First-principles data

rev-vdW-DF2//r2SCAN+rVV10 predicts that the etch step (*Ge)GeCl3 → *GeCl + GeCl2(g) (GeCl2 leaving; once the site has reacted with 2 HCl) on slab of Ge(111) whose top-layer atoms are each capped with one H (cell area 1.25 nm²) (remark: r2SCAN+rVV10 missed its lab check on desorption; may include the relief of strain in an etched pit) has a reaction energy ΔE with the products at infinite separation of 0.78 eV. ωB97M-V/C-PCM//B3LYP-D4 predicts that SiF₃-OH + H2O (H₃PO₄-assisted) in water, Si-O bond cleavage (plus 3 explicit H2O, etchant conc. 1 M, proceeding associatively on a path other than the lowest found) (remark: this method missed its lab check; a structure keeps a stray imaginary mode) has a ΔG‡(25 °C, largest rise from reactants or any earlier minimum) of 54.1 kJ mol⁻¹. HSE06 on r2SCAN+rVV10 geometries gives ZrO₂ (Pca2₁) (film orientation (101), +2% biaxial strain, lowest unconstrained path located for switching 32 formula units) (remark: not checked against measurements; its saddle is one of uniform reversal) an activation barrier for ferroelectric switching of 23.3 meV per formula unit. DD-r2SCAN gives the (Zr_Si + V_O) complex in quartz (SiO₂) (P3₂21) (total magnetic moment 0 μB for q = +2 and 1 μB for q = +1, metastable configuration at q = +2) (remark: one charge is never the lowest (negative U); one vibration describes it poorly; such barriers missed their lab check, and real ones can be far lower) an E_b,p (classical, CC diagram, q = +1 before capture) of 0.17 eV. G0W0@ωB97X-D3(BJ)//ωB97X-D3(BJ) predicts that gaseous RhCp(vtms) (name: (cyclopentadienyl)(vinyltrimethylsilane)rhodium) (remark: not checked against measurements) has a negative of the energy of occupied level 7 relative to vacuum, counted from the highest, degenerate levels grouped of 10.6 eV, a negative of the energy of occupied level 8 relative to vacuum, counted from the highest, degenerate levels grouped of 10.9 eV, a negative of the energy of occupied level 9 relative to vacuum, counted from the highest, degenerate levels grouped of 11.3 eV, a negative of the energy of occupied level 10 relative to vacuum, counted from the highest, degenerate levels grouped of 13.1 eV, a negative of the energy of occupied level 11 relative to vacuum, counted from the highest, degenerate levels grouped of 13.2 eV and a negative of the energy of occupied level 12 relative to vacuum, counted from the highest, degenerate levels grouped of 13.5 eV. DD-RSH-CAM gives Pt_In in ordered In₀.₁₂₅Al₀.₈₇₅N (Cm) (ordered phase of the alloy) a minimum Pt–N interatomic distance in charge state -3 of 2.06 angstrom and a Pt off-site displacement, q = -3 of 0.60 angstrom. rev-vdW-DF2 on r2SCAN+rVV10 geometries predicts that one Br atom on suspended graphene with a hexagonal hexavacancy whose 6 edge carbons are substituted with N (remark: r2SCAN+rVV10 missed the one such barrier measured; partly strain, at r2SCAN+rVV10's lattice constant) has an activation barrier for migration from the landing site through the 2D layer of 0.38 eV, a relative energy ΔE at the permeation TS (vs. free atom) of -0.24 eV, an energy at the penetration saddle point, ½ Br₂ reference of 1.00 eV and a transition-state energy for passing through, relative to an adatom on the pristine sheet of 0.62 eV. RPBE gives Y₂O₃ (Ia3̄) (cubic bixbyite, relaxed uniaxial tension in the [110] direction) a true tensile stress at 15% strain of 14.7 GPa, a true tensile stress at 16.2% strain of 14.5 GPa and a true tensile stress at 17.5% strain of 14.1 GPa. PBEsol ΔSCF on HSE06 geometries gives an In atom (bonded to 6 O at 2.12 to 2.23 Å; 3.8 Å from the defect's centre; 2.1 Å into the amorphous In2O3 from the interface) at an In vacancy with added 3 H (charge 0; 3.4 Å into the amorphous In2O3 from the interface) in a stack of amorphous In₂O₃ with an amorphous HfO₂ overlayer (remark: atoms' shifts narrowly missed their lab check; one small model of the interface; includes a wider rearrangement of the stack) an In 3d binding energy shift relative to the average inside the defect-free amorphous In₂O₃ of -0.22 eV, an initial-state contribution to the In 3d core-level shift relative to the mean line position inside defect-free amorphous In₂O₃ of -0.28 eV and a final-state contribution to the In 3d core-level shift relative to the mean line inside defect-free amorphous In₂O₃ of 0.06 eV. r2SCAN with semicore states predicts that an O atom (bonded to 1 Ga and 2 Zn at 1.81 to 1.91 Å) in Ga-Zn-O in the amorphous phase (Ga:Zn at. ratio 1:1) (undefected host, quenched structure no. 7) (remark: such values missed their lab check; a learned potential made the glass) has a ¹⁷O NMR quadrupolar coupling parameter C_Q of 4.78 MHz. r2SCAN meta-GGA gives Agᵢ in TaN (P6̄2m) (remark: not checked against measurements; may not be converged with the cell's size; it pushes an atom of N off its site) a heat of solution of Ag from bulk silver of 10.40 eV. r2SCAN+rVV10//rev-vdW-DF2 predicts that the reaction Ru(cymene)(chd)* + O* → Ru(cyclo[C(C(CH3)2)CHCHC(CH3)CHCH])(chd)* + OH* on Ru(0001) precovered with 5.0 O per nm² (1.59 nm² cell, chd: 1,3-cyclohexadiene, cymene: p-cymene) (remark: the same calculation in rev-vdW-DF2 missed its lab check on clean surfaces' barriers) has an E_a relative to separately adsorbed reactants of 1.69 eV. transition-state theory on r2SCAN+rVV10 gives the reaction Na-O + H2 → Na-H + H-O of one molecule with one Na-O bond in amorphous Na2Si2O5 (at one 2.41 Å bond picked for a low transition state, with the attacked Na bonded to 4 O, and the leaving O to 1 Si and 4 Na at angles of 76°, 89°, 112° and 137° to the bond) (remark: not checked against measurements; a learned potential made the glass; other bonds change too; may be several orders of magnitude too high; the search is unsure in glasses with a metal; includes the molecule's move from another atom, where it may react more easily; no tunnelling or back reaction) a log10(k/s⁻¹) at 25 °C, with the molecule already next to the bond of -9.7. DD-RSH-CAM predicts that Au on Zr's site in HfZrO4 (Cmmm) has a 0–0 transition energy for electron capture starting from charge state -1 of 3.27 eV, a Franck–Condon shift for electron capture at charge -1 of 1.59 eV, an average phonon energy ⟨ħω⟩ for electron trapping at a defect of charge -1 of 78 meV, a Huang–Rhys factor (lower bound) for electron capture in the -1 charge state of 20.3, a classical electron capture barrier ΔE_b (initial charge -1) of 0.45 eV and a peak photon energy emitted if electron capture by the -1 charge state is radiative of 1.68 eV. optB88-vdW on rev-vdW-DF2 geometries gives an ordered monolayer of the phosphonic acid C18H39O3P (R-PO(OH)2 → RPO3H* + ½ H2, R = octadecyl) on clean platinum (111) surface (coverage 3.75 molecules nm⁻², 1 per surface cell) (remark: not checked against measurements) an average reaction energy per adsorbate (uncoated surface and gas as reference, negative = favourable) of -3.05 eV. ωB97M-V//ωB97X-D3(BJ) gives the gas-phase insertion RhH(CO)4 + SiHCl → Rh(SiH2Cl)(CO)4 (remark: this method missed its lab check on activation energies) a 298 K activation enthalpy for the singlet channel measured from the separated-reactant asymptote of 1.8 kJ mol⁻¹.